1. (110) surface of AlAs, otherwise clean, reaction AsH3(g) + Cl* → AsH2* + HCl(g) (exchange with a surface group; the molecule's H atom bonds to the surface group's Cl atom, and the rest of the molecule stays on the surface) at a surface Al atom, a neighbouring As is H-terminated, 1.36 nm² supercell: r²SCAN+rVV10 (remark: not checked against measurements; the barrier may be largely the molecule's release from another site; the saddle may be that of another motion) activation barrier (from the adsorbed state) 1.88 eV, transition-state energy (relative to the separated reactants) 0.84 eV, reverse barrier (from the adsorbed products) 0.08 eV, overall barrier (largest rise from any state to a later one, desorption included) 2.37 eV
2. amorphous In-Ga oxide (In:Ga = 1:1), In atom (bonded to 6 O at 2.13 to 2.29 Å), defect-free, quenched sample 8: LAK on r²SCAN geometries (remark: such values missed their lab check, which had only other elements; a learned potential made the glass) quadrupole coupling C_Q of ¹¹⁵In 146 MHz
3. hexagonal MoTe2, molybdenum-site platinum: r²SCAN+rVV10 distance from the Pt atom to its nearest neighbour, Te (charge +2) 2.67 Å, displacement of the Pt atom from the lattice site (charge +2) 0.29 Å, distance from the Pt atom to its nearest neighbour, Te (charge +1) 2.67 Å, displacement of the Pt atom from the lattice site (charge +1) 0.31 Å
4. indium zinc oxide (amorphous, 1 In per 5 Zn), O atom (bonded to 1 In and 3 Zn; 3.09 Å from the defect) at an O vacancy (charge +2; the missing O was bonded to 2 In and 2 Zn; nearest metals Zn at 2.0 Å, In at 2.4 Å, Zn at 2.6 Å, In at 2.9 Å and Zn at 3.3 Å): LAK on r²SCAN geometries (remark: such values missed their lab check; a learned potential made the glass) quadrupole coupling C_Q of ¹⁷O 2.14 MHz
5. N_O near the SiO2/GaN heterointerface on the polar faces, 2.6 Å inside the a-SiO2 layer, measured from interface 2 with the N-face (000-1) of GaN, site bonded to 2 Si atoms: TASK (remark: one site in one model; the same calculation in HSE06 missed its lab check) effective correlation energy U (charge 0) 1.04 eV
6. near-interfacial V_O in an amorphous Al2O3/SiO2 bilayer, both layers amorphous, 5.2 Å into the amorphous Al2O3 from interface 1, total charge 0, reaction: among the atoms of the O vacancy + H2, a step that breaks Al-O, Al-H, Al-H, Al-O, Al-H and Al-O and forms Al-O, Al-O, Al-O and Al-H: HISS (remark: one path at one site in one model; the products have a lower arrangement; the end differs between HSE06 and r2SCAN; not checked against measurements) reaction energy (final less initial state) 0.16 eV
7. clean Mo(110) surface, band of the symmetric C-H stretch of CH3 bonded to C (2 modes per cell) at the reacting site after the step Ru(dmbd)(CO)3 → Ru(dmbd)(CO)2* + CO* (dmbd = 2,3-dimethylbutadiene), cell area 1.1 nm²: rev-vdW-DF2 (remark: the product may have lower forms) mean length of the stretching bonds 1.104 Å
8. hexagonal La2O3 (P-3m1, #164), lanthanum-site carbon, total magnetic moment 1 μB for q = 0 and 0 μB for q = -1, metastable configuration at q = 0: DD-r²SCAN (remark: it has rearranged away from the named sites; one charge is never the lowest (negative U); the host also self-traps holes; such values missed their lab check) vertical emission energy if radiative (hole capture at charge -1) 1.16 eV, vertical photoionization energy (hole release from charge 0) 5.13 eV